Computed values

crystal & space group & system & functional & remark & result \\
\hline
rhombohedral Bi2Se3 & No. 166 & point defect P_{i} & r²SCAN+rVV10 with HSE06 band edges & a lower state may be missing; an unsure finite-size correction; unreliable, as a larger cell changes the relaxation energy greatly; this method missed its lab check on levels & Franck-Condon shift dFC for capture of an electron by a center of charge +5 0.24 eV; ⟨ħω⟩ (e⁻ capture, initial q = +5) 19 meV \\
gas-phase dissociative ionization e⁻ + CoCp(CO)(py) → CoCp(py) + CO⁺ + 2 e⁻ & - & py: pyridine & ωB97M-V//ωB97X-D3(BJ) & not checked against measurements; the double hybrid and the other functionals disagree; a ground state's spin is unsure & Eth (thermochemical, 0 K) 15.23 eV \\
formation of CH3B(CH3)GeH2CH3 from B(CH3)3 and GeH2 via gas-phase insertion & - & - & PW6B95-D3(BJ)//ωB97X-D3(BJ) & the same calculation in ωB97M-V missed its lab check on activation energies & H(TS) − ΣH(isolated starting reactants) at 298 K for step 2 of 2 on the singlet path -58.2 kJ mol⁻¹ \\
bare (110) surface of RuAl & - & ordered monolayer of the phosphonic acid C8H19O3P (R-PO(OH)2 → RPO3* + H2, R = octyl), 3.19 molecules per nm², 2 per cell & BEEF-vdW on rev-vdW-DF2 geometries & not checked against measurements; r2SCAN+rVV10's magnetism here may be an artefact; the molecules pull a cation off the surface, and may etch it & monolayer formation energy per molecule from the uncoated substrate and the vapor (negative values favorable) -2.68 eV \\
monoclinic HfO2 & No. 14 & Ba_{Hf}-v_{O} associate, on the O site with 3 Hf neighbours at a mean 2.08 Å, net spin 0 μB at charge 0 and 1 μB at charge -1 & HSE06 + one-dimensional multiphonon theory & from an extrapolated curve; such values missed their lab check badly, and real capture can be far faster & direct MPE electron capture cross section at 300 K (initial charge 0) 5e-15 cm²; direct MPE electron capture cross section at 150 K (initial charge 0) 6.7e-15 cm²; direct MPE electron capture cross section at 450 K (initial charge 0) 4.1e-15 cm²; direct multiphonon electron capture coefficient at 300 K for the defect in charge state 0 4.7e-08 cm³/s; apparent activation energy for thermally activated electron capture, from σn(T) near 300 K, capture at charge 0 -0.01 eV \\
interstitial H in amorphous In-Ga-Sn-Zn oxide (In:Ga:Sn:Zn = 2:1:1:2) & - & 145-atom sample no. 6 & HSE06 (relaxed in HSE06) + transition-state theory with r²SCAN prefactors & a learned potential made the glass; the activation energy is too high, to judge by measurements on In-Ga-Zn oxides & log₁₀ Dq (cm² s⁻¹), q = +1, at 100 °C -22.3; log₁₀ Dq (cm² s⁻¹), q = +1, at 200 °C -17.5; log₁₀ Dq (cm² s⁻¹), q = +1, at 300 °C -14.5; log₁₀ Dq (cm² s⁻¹), q = +1, at 400 °C -12.3 \\
reaction Rh(MeCp)(chd)* → Rh(MeCp)* + chd* on Rh(211) & - & chd: 1,3-cyclohexadiene & harmonic transition-state theory on optB88-vdW//rev-vdW-DF2 & the same calculation in rev-vdW-DF2 missed its lab check on barriers; an adsorbate's ring lies on the surface, and has nearly left its metal; DFT didn't follow the whole path & log10(k1/s⁻¹), forward step, T = 200 °C 12.3; log10(k1/s⁻¹), forward step, T = 300 °C 12.4; log10(k1/s⁻¹), forward step, T = 400 °C 12.5; log₁₀(k_−1/s⁻¹), reverse step, per site with θ = 1 for each reacting adsorbate, T = 300 °C -6.8 \\
otherwise H-passivated Ge(001)-2×1 surface & - & reaction Si2Cl6(g) → SiCl3* + SiCl3* (dissociative adsorption) at the two atoms of one dimer (bare Ge and bare Ge), 2.56 nm² cell & transition-state theory on rev-vdW-DF2//r²SCAN+rVV10 & r2SCAN+rVV10 missed its lab check on barriers; a higher saddle may lie on the way; a lower path may exist; other bonds change too & common logarithm of the barrier-crossing frequency per free site, in s⁻¹, from the gas at 1 Torr and 300 °C -3.8; common logarithm of the barrier-crossing frequency per free site, in s⁻¹, from the gas at 1 Torr and 400 °C -3.2; common logarithm of the barrier-crossing frequency per free site, in s⁻¹, from the gas at 1 Torr and 500 °C -2.7 \\